DFT results

## gaseous RuCpEt, name: (cyclopentadienyl)(ethyl)ruthenium
ωB97M-V//ωB97X-D3(BJ) results
remark: not checked against measurements
VIE: 6.81 eV
adiabatic ionization potential: 6.51 eV
vertical electron affinity EA_v: 0.07 eV
EA (adiabatic): 0.42 eV
first VDE of the corresponding monoanion: 0.55 eV

## gaseous AlH2(SiH3), name: dihydrido(silyl)aluminium
r2SCAN-D4//ωB97X-D3(BJ) results
remark: not checked against measurements
VIE: 9.62 eV
adiabatic ionization potential: 8.75 eV
vertical electron affinity EA_v: 0.76 eV
EA (adiabatic): 1.01 eV
first VDE of the corresponding monoanion: 1.57 eV